Crystal  Space group  System  Functional  Remark  Result
tetragonal Cs$_{2}$PtH$_{4}$  No. 136  holes  r2SCAN + SOC  The holes are so heavy that they may hop rather than move in bands, which the calculation assumes  largest ratio of power factor to scattering time at room temperature 4.0 ×10¹⁰ W/(m K² s); largest ratio of power factor to scattering time at 600 K 3.0 ×10¹⁰ W/(m K² s); largest ratio of power factor to scattering time at 900 K 2.3 ×10¹⁰ W/(m K² s)
rhombohedral BiInF$_{6}$  No. 148  n-type carriers  HSE06 + SOC  -  largest ratio of power factor to scattering time at room temperature 16 ×10¹⁰ W/(m K² s); largest ratio of power factor to scattering time at 600 K 33 ×10¹⁰ W/(m K² s); largest ratio of power factor to scattering time at 900 K 38 ×10¹⁰ W/(m K² s)
cubic double perovskite Sr$_{2}$CaWO$_{6}$  -  holes  HSE06 + SOC  -  largest ratio of power factor to scattering time at room temperature 32 ×10¹⁰ W/(m K² s); largest ratio of power factor to scattering time at 600 K 59 ×10¹⁰ W/(m K² s); largest ratio of power factor to scattering time at 900 K 70 ×10¹⁰ W/(m K² s)
trigonal magnesium fluorosulfate  No. 147  n-type carriers  HSE06 + SOC  -  largest ratio of power factor to scattering time at room temperature 3.2 ×10¹⁰ W/(m K² s); largest ratio of power factor to scattering time at 600 K 8.9 ×10¹⁰ W/(m K² s); largest ratio of power factor to scattering time at 900 K 16 ×10¹⁰ W/(m K² s)
rhombohedral SrPdF$_{6}$  No. 148  n-type carriers  r2SCAN + SOC  The electrons are so heavy that they may hop rather than move in bands, which the calculation assumes  largest ratio of power factor to scattering time at room temperature 16 ×10¹⁰ W/(m K² s); largest ratio of power factor to scattering time at 600 K 15 ×10¹⁰ W/(m K² s); largest ratio of power factor to scattering time at 900 K 11 ×10¹⁰ W/(m K² s)
trigonal AgScP$_{2}$Se$_{6}$  No. 163  n-type carriers  HSE06 + SOC  -  largest ratio of power factor to scattering time at room temperature 14 ×10¹⁰ W/(m K² s); largest ratio of power factor to scattering time at 600 K 23 ×10¹⁰ W/(m K² s); largest ratio of power factor to scattering time at 900 K 27 ×10¹⁰ W/(m K² s)
orthorhombic aluminum thiophosphate  No. 23  n-type carriers  r2SCAN + SOC  -  largest ratio of power factor to scattering time at room temperature 5.0 ×10¹⁰ W/(m K² s); largest ratio of power factor to scattering time at 600 K 13 ×10¹⁰ W/(m K² s); largest ratio of power factor to scattering time at 900 K 23 ×10¹⁰ W/(m K² s)
orthorhombic TiGeTe$_{4}$  No. 36  n-type carriers  r2SCAN + SOC  The undoped crystal's own electrons and holes change the coefficient by 10 μV/K or more up to 10¹⁸ per cm³ at 300 K, up to 10¹⁹ at 600 K and up to 10²⁰ at 900 K, and the second set's often at heavier doping and lower temperature too. Those values, of which some even have their sign reversed, hang on the gap, and on giving electrons and holes the same relaxation time. r2SCAN usually makes a gap too narrow. HSE06 gives these bands a gap of 0.61 eV  largest ratio of power factor to scattering time at room temperature 8.1 ×10¹⁰ W/(m K² s); largest ratio of power factor to scattering time at 600 K 15 ×10¹⁰ W/(m K² s); largest ratio of power factor to scattering time at 900 K 18 ×10¹⁰ W/(m K² s)
tetragonal strontium hydride iodide  No. 129  n-type carriers  HSE06 + SOC  -  peak τ-scaled power factor σS²/τ at room temperature under the constraint abs(S) ≥ 100 μV K⁻¹ 7.0 ×10¹⁰ W/(m K² s)
GaSe2  P1  electrons  HSE06 + SOC  -  peak τ-scaled power factor σS²/τ at room temperature under the constraint abs(S) ≥ 100 μV K⁻¹ 14 ×10¹⁰ W/(m K² s); peak τ-scaled power factor σS²/τ at 600 K under the constraint abs(S) ≥ 100 μV K⁻¹ 46 ×10¹⁰ W/(m K² s)
orthorhombic lead palladium oxide  No. 74  n-type carriers  r2SCAN + SOC  The undoped crystal's own electrons and holes change the coefficient by 10 μV/K or more up to 10²⁰ per cm³ at 300 K, up to 10²⁰ at 600 K and up to 10²⁰ at 900 K, and the second set's often at heavier doping and lower temperature too. Those values, of which some even have their sign reversed, hang on the overlap, and on giving electrons and holes the same relaxation time. r2SCAN can close a real gap. HSE06 gives these bands a gap of 0.94 eV  largest ratio of power factor to scattering time at room temperature 9.5 ×10¹⁰ W/(m K² s); largest ratio of power factor to scattering time at 600 K 29 ×10¹⁰ W/(m K² s); largest ratio of power factor to scattering time at 900 K 47 ×10¹⁰ W/(m K² s)
monoclinic GaAl$_{2}$(PO$_{4}$)$_{3}$  No. 5  n-type carriers  HSE06 + SOC  -  largest ratio of power factor to scattering time at room temperature 3.1 ×10¹⁰ W/(m K² s); largest ratio of power factor to scattering time at 600 K 8.1 ×10¹⁰ W/(m K² s); largest ratio of power factor to scattering time at 900 K 13 ×10¹⁰ W/(m K² s)
monoclinic Pb$_{3}$Zr$_{2}$TiO$_{9}$  No. 8  holes  HSE06 + SOC  -  peak τ-scaled power factor σS²/τ at 600 K under the constraint abs(S) ≥ 100 μV K⁻¹ 19 ×10¹⁰ W/(m K² s)
tetragonal NaLiS  No. 129  holes  HSE06 + SOC  -  largest ratio of power factor to scattering time at room temperature 26 ×10¹⁰ W/(m K² s); largest ratio of power factor to scattering time at 600 K 57 ×10¹⁰ W/(m K² s); largest ratio of power factor to scattering time at 900 K 79 ×10¹⁰ W/(m K² s)
orthorhombic BaLaAgS$_{3}$  No. 63  n-type carriers  r2SCAN + SOC  -  largest ratio of power factor to scattering time at room temperature 4.2 ×10¹⁰ W/(m K² s); largest ratio of power factor to scattering time at 600 K 12 ×10¹⁰ W/(m K² s); largest ratio of power factor to scattering time at 900 K 20 ×10¹⁰ W/(m K² s)
orthorhombic InAlS$_{3}$  No. 36  n-type carriers  HSE06 + SOC  -  largest ratio of power factor to scattering time at room temperature 6.3 ×10¹⁰ W/(m K² s); largest ratio of power factor to scattering time at 600 K 17 ×10¹⁰ W/(m K² s); largest ratio of power factor to scattering time at 900 K 34 ×10¹⁰ W/(m K² s)